Formula	System	Functional	Remark	log10(r_net / s⁻¹) per site at 150 °C, competing reactions neglected	log10(r_net / s⁻¹) per site at 250 °C, competing reactions neglected	log10(r_net / s⁻¹) per site at 350 °C, competing reactions neglected
amorphous HfO₂ with 6.7 OH/nm²	reaction Hf(NO3)4 → Hf(NO3)3* + NO3* at a full inhibitor layer of acetic acid (bound by AcOH + OH* → C2H3O2* + H2O; 6.7 per nm²), less one molecule per cell,, 1.19 nm² cell, gas at 10 Pa	transition-state theory on r2SCAN+rVV10	not checked against measurements; an unconfirmed saddle; one patch of a glass that a learned potential made; the product can fall back, so it assumes a further step that takes 1 s; with estimated vibrations	-11.4	-10.7	-11.5